formula  case  functional  remark  E_F − E_V at p = 3×10¹³ cm⁻² [meV]  E_F − E_V at p = 1×10¹³ cm⁻² [meV]  E_F − E_V at p = 0.3×10¹³ cm⁻² [meV]  electron chemical potential referenced to the conduction band minimum (CBM) at n_2D = 0.3×10¹³ cm⁻² [meV]  electron chemical potential referenced to the conduction band minimum (CBM) at n_2D = 1×10¹³ cm⁻² [meV]  electron chemical potential referenced to the conduction band minimum (CBM) at n_2D = 3×10¹³ cm⁻² [meV]
a 3-layer stack of InSe in AbbA BccB CaaC stacking  sites lettered from the bottom, anions in capitals, doped by two symmetric gates, carriers at 300 K, atoms held fixed  r²SCAN+rVV10  not checked against measurements; rough if the carriers fill a light pocket  11  47  81  53  128  365
a 3-layer stack of H-MoTe2 in AbA BcB CaC stacking  sites lettered from the bottom, anions in capitals, doped by two symmetric gates, carriers at 300 K, atoms held fixed  r²SCAN+rVV10  not checked against measurements; rough if the carriers fill a light pocket  -2  27  61  -75  -46  -15
a 3-layer stack of MoS2 in AbA CaC AbA stacking  sites lettered from the bottom, anions in capitals, doped by two symmetric gates, carriers at 300 K, atoms held fixed  r²SCAN+rVV10  not checked against measurements; rough if the carriers fill a light pocket  -84  -17  25  -46  -25  11
4L WSe2 (AbA/BcB/AbA/BcB)  sites lettered from the bottom, anions in capitals, doped by two symmetric gates, carriers at 300 K, atoms held fixed  r²SCAN+rVV10  not checked against measurements; rough if the carriers fill a light pocket  -66  -14  26  -66  -33  -1
3R-stacked bilayer MoSe2 (AbA BcB)  sites lettered from the bottom, anions in capitals, doped by two symmetric gates, carriers at 300 K, atoms held fixed  rev-vdW-DF2  not checked against measurements; rough if the carriers fill a light pocket  -46  4  41  -71  -38  -4
vertical heterojunction of single-layer MoSe2 over single-layer WSe2 in parallel AbA CaC stacking  sites lettered from the bottom, anions in capitals, strained to a common lattice, doped by two symmetric gates, carriers at 300 K, atoms held fixed  rev-vdW-DF2  not checked against measurements; rough if the carriers fill a light pocket  -39  8  45  -72  -39  -4